DFT results

IrCa₇N₆ (Ibam) by DFT-r2SCAN => mean atoms-in-molecules (AIM) charge on Ca 1.40 e, mean atoms-in-molecules (AIM) charge on Ir 0.67 e, mean atoms-in-molecules (AIM) charge on N -1.74 e
trimagnesium diarsenate (Cmce) by r2SCAN shifted to the HSE06 gap => photon energy at which the direct absorption coefficient reaches 1 μm⁻¹ 5.31 eV, theoretical onset–gap separation (E_onset − E_gap) 0.23 eV, photon energy at which the direct absorption coefficient reaches 10 μm⁻¹ 6.31 eV, direct absorption coefficient at 589 nm 0.00 per μm, ideal solar conversion efficiency of a 0.5 micron thick PV cell without phonon-assisted absorption 0.0 %
Tutton's salt K₂Fe(SO₄)₂·6H₂O by r2SCAN+U => bulk modulus K 27 GPa
La2In3Ge2 (C2/m) by DFT-r2SCAN => absorptive part of the interband relative permittivity at 3 eV 16, absorptive part of the interband relative permittivity at 5 eV 7.9
FeGd₂LiO₆ (R-3) by r2SCAN+U => closest Fe–O contact distance 1.84 Å, closest Li–O contact distance 2.01 Å, closest Gd–O contact distance 2.29 Å
TbOI (P4/nmm) by r2SCAN+rVV10 shifted to the HSE06 gap => static refractive index n(0) 2.13, electronic part of the relative permittivity (ε_el) 4.55, real refractive index (589 nm) 2.19, birefringence in the long-wavelength limit 0.120, birefringence value (Δn) at λ = 589 nm 0.135, Abbe's number 27
Sr3Pd7Al2 (R-3m) by DFT-r2SCAN => density of states at the Fermi level 0.35 per eV per atom
TbFe6Ge6 (Cmcm) by DFT-r2SCAN => closest Fe–Ge contact distance 2.48 Å, Ge–Ge nearest-neighbor distance 2.51 Å, closest Tb–Ge contact distance 2.83 Å
TaNbIr2Ge2 (Pm) by DFT-r2SCAN => mean atomic volume 17.9 Å³/atom
AmCu₆O₈Cl (Fm-3m) by DFT-r2SCAN => net magnetic moment μ 0.38 μB/atom
FeKRb₂OF₅ (I4mm) by r2SCAN+U => ΔE_f -2.61 eV atom⁻¹
KLi6RhO6 (R-3m) by DFT-r2SCAN => unscreened free-electron (Drude) plasma energy 0.91 eV, smallest principal value of unscreened ħω_p 0.75 eV, position of the lowest plasmon resonance 0.67 eV, spectral width of the transmission window above the plasmon 0.65 eV, solar absorptance α_s (opaque) 82 %, luminous transmittance T_lum for a 10 nm thin film 73 %